Calculated properties

| Formula | Case | Method | Remark | Electric displacement field in the film's middle [μC/cm²] |
|---|---|---|---|---|
| a shorted capacitor of tetragonal (P4mm) KNbO3 (001) between TiN(001) electrodes | 16 cation planes thick, ending in NbO2 below and KO above, rock-salt TiN strained to fit the film, started as one domain, polarized toward the top interface, polarity named as it started | r2SCAN+rVV10 | not checked against measurements; the electrode is strained by up to 6.0%; the film split into two opposed domains, so its polarization and field are only means; carriers spilled into the film in r2SCAN+rVV10, so barriers and fields reflect a pinned band edge, not the interface; rough, as the potential in the film isn't linear | 1.0 |